## monoclinic Ba$_{8}$In$_{8}$O$_{19}$ [Cm], interstitial hydrogen
DD-RSH-CAM results
(+1/−1) defect level above the top of the valence band: 2.65 eV
(+1/−1) defect level below the bottom of the conduction band: 0.76 eV

## (105) tetragonal Cu$_{2}$MgSiSe$_{4}$ surface [I$\bar{4}$2m], top layer Cu, then Se and Mg and, on the other side, top layer Se, then Cu, Si, Se and Se
r²SCAN results
mean E$_{surf}$: 0.44 J/m2
onset of empty surface states below the bulk CB edge: 0.37 eV
average of the principal surface stresses (mean of both faces, tension positive): 0.2 N/m

## beta-Ga2O3 [C2/m], Be on Ga's site next to Zn on Ga's site
PBE0 results
(0/−1) defect level above the top of the valence band: 1.80 eV
(−1/−2) defect level above the top of the valence band: 2.22 eV

## (100) cubic perovskite BaTiO$_{3}$ surface, top layer BaO, then TiO$_{2}$, from the bulk band edges
r²SCAN results
ionisation energy: 2.93 eV

## wurtzite ZnO, complex of interstitial hydrogen and the oxygen vacancy
PBE0 results
E$_{bind}$ for V$_\text{O}^{+2}$ + H$_\text{i}^{+1}$ ⇌ (V$_\text{O}$–H$_\text{i}$)$^{+3}$ (energy cost of separating the pair): -0.66 eV

## YB3O6 [Ibam], interstitial O, in the growth that favours it most
r2SCAN with HSE06 band edges results
remark: further charges may be stable
formation energy (E$_{F}$ = E$_{g}$/2): -0.15 eV

## HfZrO4 [Pc], Mg on Hf's site next to Sc on Hf's site, an ordered alloy
HSE06 results
remark: shallow levels aren't counted
lowest stable charge state q$_{min}$: -3 e

## cuspidine-type Pr$_{4}$Ga$_{2}$O$_{9}$, silicon-for-gallium substitution, site 4e at 0.28 0.69 0.87, in the growth that favours it most
r2SCAN with HSE06 band edges results
formation energy in the +1 charge state with the Fermi level at the valence band maximum: -3.54 eV